Within GGA-PBEsol, Mo13C10 (Imm2) is found to have an E_form of -0.10 eV atom⁻¹.
tetragonal CdHgSi2As4 (I-4) was studied in r²SCAN, where its hydrogenic donor binding energy equals 2.3 meV, its hydrogenic donor radius equals 176.6 Å and its static dielectric constant for point-charge screening equals 17.5.
a trigonal Mo3N3H(0001) slab (P-3m1) was studied in r²SCAN, where its workfunction equals 4.67 eV.
tetragonal scandium vanadium carbide Sc6V24C25 (P4/m) was studied in r²SCAN, where its volume per atom equals 10.3 Å^3/atom.
cubic lead lanthanum oxide Pb2La2O7 (Fd-3m) was studied in r²SCAN, where its E_form equals -2.33 eV atom⁻¹.
rhombohedral SnInScZnO6 (R3) was studied in r²SCAN, where its modulus of elasticity in shear equals 78 GPa and its Young's modulus E equals 205 GPa.
Within r²SCAN, V_O⁰ in tetragonal thallium ruthenium oxide Tl8Ru8O27 (P-4m2) (at the O-rich extreme) is found to have a formation energy of 0.83 eV.
monoclinic copper rhodium iridium oxide Cu3Rh2IrO6 (C2/m) was studied in r²SCAN, where its calculated minimum direct band gap equals 1.17 eV.
Within r2SCAN+U, LiFe5O8 (P4332) is found to have an E_form of -1.79 eV atom⁻¹.
rhombohedral In2Tl2K2RbI7 (R-3m) was studied in HSE, where its net magnetization equals 0.00 Bohr magnetons per atom.
Within r²SCAN, the (151) surface of Sc5Ir4Ga (Cmmm) is found to have a workfunction of 4.00 eV.
tetragonal thorium tantalum nitride Th3Ta2N7 (I4/mmm) was studied in r²SCAN, where its net magnetization equals 0.00 Bohr magnetons per atom.
Within r2SCAN+U, monoclinic zinc manganese fluoride ZnMnF4 (P2_1/c) is found to have a calculated energy band gap of 3.28 eV.
tetragonal intermetallic HfCuAu (P4/nmm) was studied in r²SCAN, where its calculated energy band gap equals 0.00 eV.
Within r²SCAN, Os5As4S6 (P21/c) is found to have a volume per atom of 16.4 Å^3/atom.
tetragonal TiAlGd2CaNaO8 (P-42_1m) was studied in r²SCAN, where its E_form equals -3.34 eV atom⁻¹.
Re2Se3S (P-1) was studied in HSE, where its E_form equals -0.56 eV atom⁻¹.
AlTi2N MAX phase was studied in r²SCAN, where its volume per atom equals 13.1 Å^3/atom.
The (103) surface of Gd4Cu2O (I4/mmm) was studied in r²SCAN, where its workfunction equals 2.66 eV.
cubic indium vanadium fluoride InVF3 (Pm-3m) was studied in r2SCAN+rVV10, where its max. atomic moment equals 2.24 μ_B, its saturation magnetisation μ_0M_s equals 0.00 T and its FM stabilisation energy against the most favourable competing order equals -42 meV per magnetic atom.
He_i in trigonal scandium zirconium tungsten carbide Sc6Zr2WC8 (P-31m) was studied in r²SCAN, where its change in total magnetic moment of the cell on adding one He atom equals 0.00 μ_B.
triclinic TiGa4Sc2CdO12 (P-1) was studied in r²SCAN, where its net magnetization equals 0.00 Bohr magnetons per atom.
orthorhombic calcium gallium aluminum oxide CaGaAlO4 (Imma) was studied in r²SCAN, where its density equals 4.24 g cm⁻³, its formation energy with respect to competing phases equals 122 meV per atom and its cohesive energy Ec equals 5.61 eV atom⁻¹.
Within r²SCAN, an orthorhombic gadolinium gallium hafnium nitride Gd2GaHf3N3(011) slab (Cmcm) is found to have a specific surface energy of 1.76 J/m².